MnCl2, two-dimensional crystal, keeping the MgCl2 lattice | WC | electron effective mass m* 1.30 m0
Ga3AlIn2N6 [P31m, No. 157], +1.5% [1-100] uniaxial strain | DFT (PBEsol) | electron effective mass m* 0.13 m0
monoclinic Bi2O3, (010) biaxial strain, ε = -3% | AM05 | electron effective mass m* 0.52 m0
NaAlTe2 [I4/mcm, No. 140], (001) biaxial strain, ε = -0.5% | GLLB-SC | electron effective mass m* 0.32 m0
Cs2SnAs2 [Ibam, No. 72] | SCAN | electron effective mass m* 0.21 m0
Sc3C2Br [P-3m1, No. 164], keeping the Sc3C2Cl lattice | DFT (PBEsol) | electron effective mass m* 0.26 m0
AlInGa2S6 [R3, No. 146] | PBE+D3(BJ) | electron effective mass m* 0.11 m0
Li2SbNbO6 [R-3, No. 148], +2% [11-20] uniaxial strain, lateral dimensions fixed | DFT (PBE) (remark: doubtful) | electron effective mass m* 0.67 m0
Ti2Si3C5 [P3m1, No. 156], +0.8% [1-100] uniaxial strain | DFT (PBEsol) | electron effective mass m* 0.80 m0
GaSBr, sheet | DFT (r2SCAN) | electron effective mass m* 0.64 m0
BaSrSb4O12 [P2/m, No. 10] | DFT (PBE) | electron effective mass m* 0.42 m0
LiSiH3O3 [Pna21, No. 33] | r2SCAN+D3(BJ) | electron effective mass m* 1.13 m0
ordered Mg0.5Zn0.5O [Pmc21, No. 26] | DFT-LDA | electron effective mass m* 0.27 m0
Al2GaAs3 [I-4m2, No. 119], (110) biaxial strain, ε = +2% | SCAN | electron effective mass m* 0.10 m0
SrSe [Fm-3m, No. 225], shear strain of +2.4% between the [001] and [110] directions | DFT (PBEsol) (remark: doubtful) | electron effective mass m* 0.36 m0
LaSO [Cmce, No. 64], +1.5% [100] uniaxial strain | DFT (r2SCAN) | electron effective mass m* 0.68 m0